Simulation summary

The (11-20) surface of LaSnSbO6 (P312) (thickness t = 8.0 Å) was studied in r²SCAN, where its electron affinity (EA) equals 4.34 eV.